DFT results

gas-phase dissociative ionization e⁻ + AlH2Me → AlHMe⁺ + H + 2 e⁻
functional: r²SCAN-D4//ωB97X-D3(BJ)
remark: not checked against measurements
thermochemical threshold energy at 0 K: 10.17 eV

hafnium zirconium oxide HfZrO4 [Pc], Cu at the Hf position (Cu_Hf), polar orthorhombic phase, Hf and Zr in alternate (001) planes, charge -2, spin 1/2, about C1 symmetry, nucleus: O with 1 Hf at 2.11 Å, 2 Zr at 2.12 to 2.21 Å and 1 Cu at 2.19 Å, 2.19 Å from the atom with the most spin
functional: r²SCAN on HSE06 geometries
quadrupole coupling eQVzz/h of ¹⁷O: -0.72 MHz
net spin on the atom (in its Voronoi cell): 0.058 electrons

gas-phase reaction InF(OH)2 → InF(OH) + OH
functional: a collision-limit estimate on r²SCAN-D4//PBE0-D3(BJ)
remark: not checked against measurements
log10 of an upper bound on the high-pressure rate constant in s⁻¹ (200 °C): -17.6
log10 of an upper bound on the high-pressure rate constant in s⁻¹ (300 °C): -11.4
log10 of an upper bound on the high-pressure rate constant in s⁻¹ (400 °C): -7.0

platinum silicide PtSi [Pnma], anti-site disordering, S_LRO = 0.50, versus 1 for the ordered crystal and 0 for random site occupancy, static ions, orientational average
functional: PBEsol + Kubo-Greenwood
remark: not checked against measurements; the perfect host distorts too; part may come from the host's own distortion; the lattice partly rebuilt itself on relaxing; a cell changed shape, which a film might not allow; not fully relaxed
residual resistivity: 191 μΩ cm

Si(CH3)(OSiH3)3 + H2O2 reaction yielding Si(OCH3)(OSiH3)3 + H2O in water, 1 M undissociated species in pure water, implicit solvent only
functional: DLPNO-CCSD(T)/CBS//B3LYP-D4 plus ωB97M-V/SMD solvation
remark: checked against only a few measurements
Gibbs energy of reaction at 25 °C: -332.7 kJ/mol

Si adatom on Ru/Si-terminated Pnma Ru2Si(010), ideal bulk-truncated surface
functional: PBEsol + transition-state theory with r²SCAN vibrations
remark: the same calculation in r2SCAN missed its lab check on pure metals' adatoms; this ideal face wouldn't be stable in equilibrium
log10 of the defect's own diffusion coefficient in cm²/s at 300 °C (along [100]): -7.5

an O vacancy near the interface of amorphous Al2O3 on amorphous In3GaZn2O8, 3.9 Å into the amorphous In3GaZn2O8 from interface 1, at a site bonded to 1 Ga + 2 In + 1 Zn
functional: HSE06
remark: one site in one model; shallow levels aren't counted; the defect moves or rebonds away from this site; a lower structure may be missing
stable charge across the gap of amorphous In3GaZn2O8: 2 e

single Ca atom on free-standing ML h-BN with an N-rich 5-7 tilt grain boundary (N-N bonds, misorientation 21.8°), adatom arriving from the upper side, at its relaxed position, 96-atom periodic layer
functional: r²SCAN+rVV10
remark: the cell has a second, opposite boundary
highest filled level relative to the vacuum (on the atom's side): -4.24 eV
lowest empty level relative to the vacuum (on the atom's side): -1.81 eV